{"compound": "CdPbS2", "space_group": "Cm", "system": "ε_[001] = -1.5%, uniaxial", "method": "PET-OMat-S (machine-learned potential)", "average volume per atom [A^3/atom]": 24}
{"compound": "HfWTe8", "space_group": "P422", "system": "-2.25% biaxial strain in the (001) plane", "method": "revPBE", "calculated band gap [eV]": 0.0}